Calculated properties

* wurtzite zinc(II) oxide, defect pair of a Na substitutional on Zn and an O vacancy, charge -1, atom: Zn with 3 O at 2.01 to 2.03 Å and 2 Zn at 2.72 to 2.73 Å, 1.7 Å from the defect: DFT-r2SCAN (remark: the vacancy's electrons may be shared out unevenly) Zn Bader charge q (ground state) 0.86 e, Bader charge difference Δq of Zn (defective minus pristine crystal) -0.41 e